[r2SCAN+rVV10] SiH2Cl2 adsorbed on hydroxylated α-Al2O3(0001), with 5.1 terminal OH and 5.1 bridging OH per nm², coverage 0.73 per nm², intact (remark: at best metastable, as a reacted form is lower in r2SCAN+rVV10): min. d(Si–O), adsorbate Si to surface O = 1.75 Å, minimum H-bond length, surface O-H···Cl (H···acceptor distance) = 2.18 Å, largest-magnitude change in Si-Cl bond length on adsorption (signed) = 0.282 Å, largest-magnitude change in Si-H bond length on adsorption (signed) = -0.010 Å